Computed values

- gas-phase CoF(OH) fragmentation yielding CoF and OH: CCSD(T)//ωB97X-D3(BJ) (remark: not checked against measurements; a ground state's spin is unsure) BDE at 0 K 4.44 eV
- amorphous form of InGaZnO$_{4}$, Ga atom (bonded to 4 O; 2.65 Å from the defect) at interstitial H (charge -1; as a hydroxyl; nearest metals Zn at 2.5 Å, Ga at 2.7 Å, Zn at 2.7 Å, In at 2.8 Å and Zn at 2.8 Å): HSE06 on r2SCAN geometries (remark: such values missed their lab check; a learned potential made the glass; metals trap two of the electrons, and in HSE06 such forms are almost never as stable as charge +1; includes a lasting rearrangement of the glass) NQCC C_Q for Ga-71 -15.1 MHz
- tetragonal Zr$_{2}$Si (dizirconium silicide) (I4/mcm): optB88-vdW//rev-vdW-DF2 formation energy per atom -0.73 eV atom⁻¹ [observed: formation enthalpy -210 kJ/mol (298 K)]
- α-cristobalite SiO$_{2}$ (101) with silanol number α$_{OH}$ = 4.9 nm⁻² (single silanols), N atom (in C6H20HfN3O3Zr; bonded to 2 C and Hf; accepting an H bond from O; one of 3 alike) of the adsorbed product of the step Zr-O-H* + Hf(NMe2)4 → Zr-O-Hf(NMe2)3* + HNMe2 (earlier: ZrCl4 binds at O-H and loses Cl as HCl, then H2O replaces the grafted group's Cl with OH, releasing HCl (three times)), coverage = 0.61/nm2: HSE06 ΔSCF on r2SCAN+rVV10 geometries (remark: its lab check passed, but had no case like this; the product may have lower forms) N 1s core-level binding energy (CLBE, from the surface's pre-adsorption vacuum level, aligned to one measured peak) 403.06 eV
- anatase TiO$_{2}$ co-doped with 2 Al and 1 Mo on Ti sites per 8 formula units, lowest-energy configuration found, zero stress: LDA (remark: the same calculation in r2SCAN+rVV10 missed its lab check; these methods wrongly put other TiO2 phases below rutile) E − E$_{rutile}$ -13.9 meV per formula unit
- *CH$_{2}$CHCCH$_{2}$O → *CHCHCCH$_{2}$O + *H over Ru(10$\bar{1}$1): RPBE//rev-vdW-DF2 (remark: not checked against measurements) ΔE$_{r}$ (each adsorbed species calculated separately) -0.21 eV
- additional H atom in a-Ta$_{4}$N$_{5}$, in one cell, at the highest saddle of the easiest endless path, with nearby atoms N 1.35, Ta 1.91, Ta 2.03 Å away, without zero-point energy: RPBE on rescaled r2SCAN geometries (remark: not checked against measurements; for H in metallic glasses such barriers are mostly above the measured ones; a learned potential made the glass) E$_{a}$,perm (per atom, vs. H$_{2}$ gas) 1.41 eV, diffusion energy barrier 1.69 eV
- gas-phase reaction WCl4 + NH3 → WCl3(NH2) + HCl: CCSD(T)//PBE0-D3(BJ) (remark: not checked against measurements) heat of reaction at 298 K (ΔH, negative if exothermic) 38.0 kJ mol⁻¹
- alpha-arsenic triselenide, Mg$_{i}$ defect: DD-RSH-CAM (remark: not converged with the cell's size; a lower state may be missing; this method missed its lab check) (2+/0) thermodynamic transition level above the valence band edge 1.55 eV, (2+/0) thermodynamic transition level below the conduction band edge 0.64 eV
- excess Bi atom dissolved in fluorosilicate glass (SiOF) at 7% F, cell average, taking the minimum-energy configuration from each cell: HSE06 on r2SCAN geometries (remark: not checked against measurements; the glass is a bond-switching model) (3+/2+) thermodynamic transition level above the valence band edge 0.78 eV, (2+/+) thermodynamic transition level above the valence band edge 2.44 eV, (+/0) thermodynamic transition level above the valence band edge 4.03 eV, acceptor ionization energy (0/-) 6.66 eV
- amorphous HfO$_{2}$ with 6.7×10¹⁴ OH/cm², reaction [C11H19O2]* + HfCl4 → Cl* + [C11H19O2]HfCl3* at a full inhibitor layer of 2,2,6,6-tetramethyl-3,5-heptanedione (enol) (bound by Hthd + OH* → C11H19O2* + H2O; 1.7 per nm²), lateral cell area 1.19 nm², under 10 Pa of gas: transition-state theory on HSE06-D3(BJ)//r2SCAN+rVV10 (remark: not checked against measurements; an unconfirmed saddle; in the adsorbed product the ligand only bridges to the surface; one patch of a glass that a learned potential made; with estimated vibrations) lg(k$_{rev}$/s⁻¹), T = 250 °C 3.6
- gas-phase reaction CH2CCHC(CH2)OH → CH2CCHCCH + H2O: ωB97M-V//PBE0-D3(BJ) (remark: this method missed its lab check on main-group barriers) ΔH‡(298 K), single step 294.0 kJ mol⁻¹
- Zr-doped rutile TiO$_{2}$ (1 Zr replacing Ti in 8 formula units), C2/m symmetry, under stress-free conditions: r2SCAN+rVV10 (remark: not checked against measurements) avg. bond distance for Ti 1.953 Å, shortest nearest-neighbour bond length at Ti sites 1.873 Å, CN_eff(Ti) 5.8, maximum atomic displacement of Ti relative to its ideal position 0.15 Å, avg. bond distance for Zr 2.072 Å, shortest nearest-neighbour bond length at Zr sites 2.060 Å
- one chromium atom on an unsupported InSe monolayer with one selenium vacancy on the upper side, adsorbed state for incidence from below: r2SCAN+rVV10 QTAIM charge of Cr 0.83 e, μ_Cr (Hirshfeld) 3.98 Bohr magnetons, total magnetic moment 4 Bohr magnetons, minimum Cr–Se distance 2.44 Å, minimum Cr–In distance 2.64 Å
- amorphous TiO$_{2}$ with 4.1×10¹⁴ OH/cm², reaction [C2H5O]* + Hf(NMe2)4 → NMe2* + [C2H5O]Hf(NMe2)3 (Hf(NMe2)4 = tetrakis(dimethylamido)hafnium) at a full inhibitor layer of ethanol (bound by EtOH + OH* → C2H5O* + H2O; 4.1 per nm²), less one molecule per cell,, lateral cell area 1.46 nm², under 10 Pa of gas: transition-state theory on r2SCAN+rVV10 (remark: not checked against measurements; a higher saddle may lie on the way; in the adsorbed product the ligand only bridges to the surface; no saddle was found; one patch of a glass that a learned potential made; the products lie above the transition state; with estimated vibrations) log10(net TOF / s⁻¹) at 150 °C, without competing reactions 1.6, log10(net TOF / s⁻¹) at 250 °C, without competing reactions 3.0, log10(net TOF / s⁻¹) at 350 °C, without competing reactions 3.0
- filled beta-Mn-type Pt$_{2}$Mo$_{3}$N, cell and coordinates from the r²SCAN meta-GGA: r2SCAN + Boltzmann transport with a constant mean free path (remark: this method missed its lab check; the bands' parts of the mean Hall coefficient nearly cancel, so unequal scattering could change even its sign) apparent carrier density 1/(e·abs(⟨R$_{H}$⟩)) at 295 K 2.30 ×10²² cm⁻³, Hall mobility per nm of mean free path at 295 K 0.388 cm² V⁻¹ s⁻¹